DFT results

* BaAgSb (barium silver antimonide) in P-6m2, #187, Bi at the Sb position (site 2 of 2), sublattice concentration 1/12: DFT-LDA (remark: doubtful: it includes the strain energy of another functional's geometry) substitution energy 0.40 eV
* Nb4AuSiC2 in P-6m2, P substituting for C, 1 in 8: GGA-PBEsol substitution energy 1.04 eV